We ran DFT (PBEsol) on a neutral As interstitial in In2Ga2PAs3 (space group R3m) (32-atom cell) and found that its theoretical E$_{gap}$ (HOMO-LUMO) is 0.000 eV.

When a neutral Sb-on-Al antisite (next to 4 Sb) in Ga3AlSb2As2 (space group Pmm2) (32-atom cell) is calculated with revPBE, the theoretical E$_{gap}$ (HOMO-LUMO) is 0.000 eV.

When a neutral Te-on-W antisite (Te$_\text{W}$) (next to 6 S) in WSTe (space group P$\bar{6}$m2) (cell size N$_{atoms}$ = 24) is calculated with PBE+D3(BJ), the theoretical E$_{gap}$ (HOMO-LUMO) is 0.000 eV.

We ran DFT (PBE) on Si substituting for As in In2PAs (space group C222) (under +1% of biaxial strain in the (110) plane ({100} on the underlying cubic axes), 1 in 8) and found that its theoretical E$_{gap}$ (HOMO-LUMO) is 0.000 eV.